First-principles data

r2SCAN run on W substituting for Al at the Σ5 (310)[001] symmetric tilt grain boundary in θ-CuAl2, 2.2 solutes per nm² of boundary (remark: may include another fault beside the boundary) finished: smallest distance between an tungsten atom and any aluminum atom = 2.61 Å, smallest distance between an tungsten atom and any copper atom = 2.72 Å, W solute Bader net charge = -2.26 e, Δδ_n (normal expansion, relative to clean GB) = -0.01 Å